With PET-MAD-S 1.6 (machine-learned potential), we obtain for AlGa4InAs6 [No. 143] a shear modulus (Hill average) of 37.21 GPa, a Young's modulus (Hill average) of 93.32 GPa, an elastic constant C11 of 117.5 GPa, an elastic constant C12 of 42.11 GPa, an elastic constant C13 of 27.70 GPa and an elastic constant C33 of 138.8 GPa.

Calculations on ordered Cd0.5Zn0.5S [No. 122] with vdW-DF-cx yield a shear modulus (Hill average) of 22.67 GPa, a Young's modulus (Hill average) of 61.02 GPa, an elastic constant C11 of 84.60 GPa, an elastic constant C12 of 54.62 GPa, an elastic constant C13 of 57.62 GPa and an elastic constant C33 of 83.84 GPa.

Calculations on La2YSb2 [P4/mbm] with PET-OMAD-S (machine-learned potential) yield a shear modulus (Hill average) of 23.73 GPa, a Young's modulus (Hill average) of 62.32 GPa, an elastic constant C11 of 76.99 GPa, an elastic constant C12 of 42.74 GPa, an elastic constant C13 of 47.05 GPa and an elastic constant C33 of 72.50 GPa.

With BEEF-vdW, we obtain for Zn3Se2Te [No. 186] a shear modulus (Hill average) of 23.33 GPa, a Young's modulus (Hill average) of 60.17 GPa, an elastic constant C11 of 80.51 GPa and an elastic constant C12 of 34.79 GPa.

With PET-MAD-S 1.6 (machine-learned potential), we obtain for CuAuBa2As2 [No. 187] a shear modulus (Hill average) of 30.46 GPa, a Young's modulus (Hill average) of 76.98 GPa, an elastic constant C11 of 107.2 GPa, an elastic constant C12 of 36.98 GPa, an elastic constant C13 of 33.73 GPa and an elastic constant C33 of 74.02 GPa.

With PET-OMat-S (machine-learned potential), we obtain for Ga4AlSb3Se3 [No. 25] a shear modulus (Hill average) of 19.25 GPa, a Young's modulus (Hill average) of 48.05 GPa, a highest zone-centre vibration of the computed cell of 314.8 cm⁻¹, an energy of mixing from Al5Sb3Se3 and Ga5Sb3Se3 in the Pmm2 structure of 23.50 meV/atom, a Poisson's ratio (Hill average) of 0.248 and a longitudinal speed of sound in a polycrystal of 3.520 km/s.

Calculations on Ga3Fe2 [No. 164] with MACE-MPA-0 (machine-learned potential) yield a shear modulus (Hill average) of 48.81 GPa, a Young's modulus (Hill average) of 127.2 GPa, an elastic constant C11 of 167.0 GPa, an elastic constant C12 of 93.13 GPa, an elastic constant C13 of 48.85 GPa and an elastic constant C33 of 256.8 GPa.

With PET-OMat-S (machine-learned potential), we obtain for CoFeSi [No. 189] a shear modulus (Hill average) of 95.84 GPa, a Young's modulus (Hill average) of 243.7 GPa, an elastic constant C11 of 294.5 GPa, an elastic constant C12 of 113.5 GPa, an elastic constant C13 of 127.8 GPa and an elastic constant C33 of 272.6 GPa.